DFT results

| formula | case | method | shortest bond between an Ru atom of the adsorbate and an Ru atom of the surface [angstrom] | d_min(N–Ru), adsorbate N to surface Ru [angstrom] | d_min(C–Ru), adsorbate C to surface Ru [angstrom] | max. C-N bond length (adsorbate) [angstrom] | d(C–C) in the adsorbate [angstrom] | max. Ru-N bond length (adsorbate) [angstrom] |
|---|---|---|---|---|---|---|---|---|
| Ru(Me-amd)2(CO)2 adsorbed on Ru(0001) precovered with 3.8 NH per nm² | 1.59 nm² cell, Me-amd: N,N'-dimethylacetamidinate | rev-vdW-DF2 | 2.75 | 2.14 | 1.99 | 1.48 | 1.51 | 2.21 |